Within PET-OMat-S (machine-learned potential), a neutral sulfur vacancy (3-fold site) in tetragonal HfGeZr2S8 (space group P-42m, No. 111) (24-atom cell, from the pure elements) is found to have a formation energy of 1.46 eV.
Within r²SCAN, a neutral B interstitial in L12 PtNi3 (space group Pm-3m) (32-atom cell, Ni-rich) (remark: doubtful: it includes the strain energy of another functional's geometry) is found to have a formation energy of -0.13 eV.
The neutral xenon interstitial in orthorhombic WHfO5 (space group Pmc21, No. 26) (28-atom cell, from the pure elements) was studied in LDA (remark: doubtful: it includes the strain energy of another functional's geometry), where its formation energy equals 0.34 eV.
Neutral vanadium on the zirconium site in cubic Laves phase V2Zr (24-atom cell, V-rich) was studied in AM05 (remark: doubtful: it includes the strain energy of another functional's geometry), where its formation energy equals 0.84 eV.
A neutral oxygen vacancy (next to 1 Hf and 1 Nb) in tetragonal NbHfBa2O6 (space group P4/mmm, No. 123) (30-atom cell, from the pure elements) was studied in GGA-PBEsol, where its formation energy equals 6.53 eV.
Within LDA, a neutral Al-on-Si antisite in AlNbCSi (space group R3m) (28-atom cell, from the pure elements) (remark: doubtful: it includes the strain energy of another functional's geometry) is found to have a formation energy of 0.03 eV.
A neutral nitrogen vacancy (site 3 of 3) in orthorhombic ordered Sc0.75Al0.25N (space group Pmmm, No. 47) (under +0.75% of biaxial strain in the (100) plane ({110} on the underlying cubic axes), 32-atom cell, from the pure elements) was studied in LDA (remark: doubtful: it includes the strain energy of another functional's geometry), where its formation energy equals 4.37 eV.
Within GGA-PBEsol, a neutral O vacancy (site 2 of 2) in Ca6O4SeS (space group P-3m1) (36-atom cell, from the pure elements) is found to have a formation energy of 6.43 eV.
The neutral boron interstitial in rhombohedral TiZr2HfN4 (space group R3m, No. 160) (32-atom cell, from the pure elements) was studied in GGA-PBEsol, where its formation energy equals 4.25 eV.
A neutral sulfur vacancy in rhombohedral manganese monosulfide (space group R-3m, No. 166) (28-atom cell, Mn-rich) was studied in TPSS (remark: doubtful: it includes the strain energy of another functional's geometry), where its formation energy equals 1.90 eV.
Within rev-vdW-DF2, neutral nitrogen on the carbon site in rhombohedral TaTiCN (space group R3m, No. 160) (28-atom cell, from the pure elements) (remark: doubtful: it includes the strain energy of another functional's geometry) is found to have a formation energy of -1.36 eV.
A neutral aluminum vacancy (next to 4 As) in orthorhombic ordered AlP0.25As0.75 (space group Pmm2, No. 25) (under -2.4% of biaxial strain in the (001) plane, 32-atom cell, from the pure elements) was studied in SevenNet-l3i5 (machine-learned potential), where its formation energy equals 2.19 eV.
A neutral nitrogen vacancy in trigonal Cr2Ti4CN (space group P-3m1, No. 164) (32-atom cell, from the pure elements) was studied in r²SCAN (remark: doubtful: it includes the strain energy of another functional's geometry), where its formation energy equals 4.14 eV.
Within GGA-PBE, the neutral hydrogen interstitial in orthorhombic WTi3CN (space group Imm2, No. 44) (30-atom cell, from the pure elements) is found to have a formation energy of -0.46 eV.
Neutral magnesium on the silicon site in chalcopyrite magnesium silicon arsenide (32-atom cell, from the pure elements) was studied in LAK (remark: doubtful: it includes the strain energy of another functional's geometry), where its formation energy equals 1.60 eV.
A neutral Ru-on-Ta antisite in ScTaRu2Si2 (space group Pmn21) (24-atom cell, from the pure elements) was studied in r²SCAN (remark: doubtful: it includes the strain energy of another functional's geometry), where its formation energy equals 0.92 eV.
A neutral native lithium interstitial in rhombohedral NbTaLi2O6 (space group R3, No. 146) (40-atom cell, from the pure elements) was studied in rVV10 (remark: doubtful: it includes the strain energy of another functional's geometry), where its formation energy equals -0.65 eV.
The neutral lithium interstitial in tetragonal ordered ZnS0.5Se0.5 (space group P-4m2, No. 115) (32-atom cell, from the pure elements) was studied in LDA (remark: doubtful: it includes the strain energy of another functional's geometry), where its formation energy equals 0.05 eV.
The neutral hydrogen interstitial in monoclinic Al3Sc2YN6 (space group C2, No. 5) (36-atom cell, from the pure elements) was studied in SevenNet-l3i5 (machine-learned potential), where its formation energy equals 1.07 eV.
The neutral fluorine interstitial in monoclinic InSc4YN6 (space group C2, No. 5) (36-atom cell, from the pure elements) was studied in SevenNet-l3i5+D3(BJ) (machine-learned potential), where its formation energy equals -0.30 eV.
Within MACE-MPA-0 (machine-learned potential), a neutral tantalum vacancy (site 1 of 2) in monoclinic Ta2YLaO8 (space group C2, No. 5) (24-atom cell, from the pure elements) is found to have a formation energy of 13.66 eV.
Within GGA-PBEsol, neutral gallium on the phosphorus site (site 3 of 4) in monoclinic Al3Ga2P4As (space group Cm, No. 8) (30-atom cell, from the pure elements) is found to have a formation energy of 3.51 eV.
Neutral tin on the sulfur site (next to 3 Ti) in trigonal SnTi3S8 (space group P-3m1, No. 164) (36-atom cell, from the pure elements) was studied in r2SCAN+rVV10 (remark: doubtful: it includes the strain energy of another functional's geometry), where its formation energy equals 1.36 eV.
A neutral Ti vacancy (site 3 of 3) in Ba2SrTi3O9 (space group P4mm) (30-atom cell, from the pure elements) was studied in r2SCAN+rVV10 (remark: doubtful: it includes the strain energy of another functional's geometry), where its formation energy equals 15.60 eV.